Computed values

GGA-PBEsol predicts that Cd1 Hg1 Te2 (P3m1) (-1% biaxial strain in the (0001) plane) has a lattice constant a of 4.539 Å, a cell length c of 7.576 Å, a theoretical density of 6.979 g cm⁻³, a ⟨d<sub>NN</sub>⟩ of 2.798 Å, a minimum first-shell distance around Hg of 2.804 Å and a longest Hg bond length in the first coordination shell of 2.814 Å.

LDA gives As1 Ga6 N5 (P31m) (remark: doubtful: it includes the strain energy of another functional's geometry) an E<sub>form</sub> of -0.57 eV/atom.

SCAN gives BaPb3 (R-3m) a near-Fermi-level density of states (DOS, window half-width ≈ 0.4 eV) of 0.482 states/eV per atom.

SCAN gives Al1 Ge1 Mo1 (P3<sub>2</sub>12) (+2.4% biaxial strain in the (0001) plane) a near-Fermi-level density of states (DOS, window half-width ≈ 0.2 eV) of 0.558 states/eV per atom, a strain energy E<sub>s</sub> of 18.44 meV/atom and a mean in-plane stress σ<sub>∥</sub> (positive = tensile) of 7.956 GPa.

r2SCAN+rVV10 gives B2 Co1 Fe1 (P2<sub>1</sub>/m) (+3% uniaxial strain along [100]) (remark: doubtful) a theoretical VBM–CBM gap of 0.00 eV.

GGA-PBE gives Ag1 Al2 Ni1 (R3m) (+3% biaxial strain in the (0001) plane, other dimensions held) a near-Fermi-level density of states (DOS, window half-width ≈ 0.2 eV) of 0.548 states/eV per atom, an average electron speed at the Fermi level of 5.176 10⁵ m/s and a mean in-plane stress σ<sub>∥</sub> (positive = tensile) of 5.657 GPa.

WC gives dimanganese silicate (Fd-3m) (remark: not the ground state) a highest spin magnetic moment among all atomic sites of 4.228 μ_B. As measured, Mn2SiO4 (tephroite, Pnma) has an ordered moment of 4.33 μB (single crystal, for Mn, 20 K, M2 site, antiferromagnetic component, in applied magnetic field, polarized neutron diffraction).

GGA-PBEsol predicts that Fe1 Ni5 Pt2 (P4/mmm) has a net spin moment of 0.83 μB/atom.

GGA-PBEsol predicts that Li1 S2 Sb1 (P4/mmm) has an E<sub>form</sub> of -0.70 eV/atom.

r2SCAN+rVV10 predicts that rock-salt tin antimonide (Fm-3m) has a theoretical VBM–CBM gap of 0.00 eV. Experiment gives SnSb (phase not stated) a band gap of 0 eV (a metal, no gap).

GGA-PBE predicts that Ge1 Hf1 O6 Si1 (P2) has a theoretical density of 3.770 g cm⁻³, a ⟨d<sub>NN</sub>⟩ of 1.705 Å, a lattice constant a of 5.359 Å, a lattice parameter b of 6.138 Å, a cell length c of 5.652 Å and a lattice parameter β (conventional cell) of 117.3 °.

GGA-PBE gives cubic potassium metatantalate a theoretical VBM–CBM gap of 2.11 eV. In experiments on it, the band gap is 3.6 eV (perovskite).